Calculated properties

DFT (r2SCAN) predicts that CoPtGeSi in P21/m has a density of states within about 0.2 eV of the Fermi level of 0.178 states/eV per atom.
DFT (r2SCAN) predicts that In2RhLi in Fm-3m has a density of states within about 0.2 eV of the Fermi level of 0.351 states/eV per atom and a mean Fermi velocity of 9.515 10⁵ m/s.
rSCAN predicts that MoZrSiGe in Pmmm (at p = 12 GPa) has a density of states within about 0.2 eV of the Fermi level of 0.489 states/eV per atom and a mean Fermi velocity of 6.036 10⁵ m/s.
DFT (PBEsol) predicts that NiPdSi2 in Pmn21 (+1% strain along the [001] axis, no transverse cell relaxation) (remark: doubtful: the average over energy may be far from the value at the Fermi level itself, and can even change the other way) has a density of states within about 0.2 eV of the Fermi level of 0.297 states/eV per atom.